First-principles data

rucklidgeite (PbBi2Te4) (R-3m), 2D sheet, 1 layer
functional: rev-vdW-DF2
E_f: -0.23 eV atom⁻¹

(010)-oriented NbW surface (Cmmm), 4.5 Å film
functional: DFT-PBE
vacuum work function: 4.54 eV

Pt2NiCuAl5 (P3m1)
functional: DFT-PBEsol
remark: without LO-TO splitting
highest-frequency Γ mode without LO–TO splitting: 323 1/cm

In3GaPSb3 (Amm2)
functional: vdW-DF-cx
E_f: -0.04 eV atom⁻¹